DFT results

compound & symmetry & theory & result \\
\hline
Sc3CBi & Pm-3m & r2SCAN & shortest Sc–C bond length 2.28 Å; shortest Sc–Bi bond length 3.22 Å \\
Mg14CrVO16 & Pmmm & r2SCAN+U & shortest Mg–O bond length 2.04 Å; shortest V–O bond length 2.08 Å; shortest Cr–O bond length 2.09 Å \\
CaPt2In5 & Immm & r2SCAN & shortest Pt–In bond length 2.66 Å; shortest Ca–Pt bond length 3.36 Å \\
BaSn2S3 & Pm & r2SCAN+rVV10 & shortest Sn–S bond length 2.43 Å; shortest Ba–S bond length 3.08 Å \\
YAlSi & I41md & r2SCAN & shortest Al–Si bond length 2.38 Å; shortest Y–Si bond length 3.13 Å \\
K3NaAm2O6 & C2/c & r2SCAN & shortest Am–O bond length 2.19 Å; shortest Na–O bond length 2.49 Å; shortest K–O bond length 2.64 Å \\
MnNi5Se & P4/mmm & r2SCAN & shortest Ni–Se bond length 2.40 Å; shortest Mn–Ni bond length 2.52 Å; NN Ni–Ni separation 2.52 Å \\
hafnium dichloride & P21/m & r2SCAN+rVV10 & shortest Hf–Cl bond length 2.59 Å \\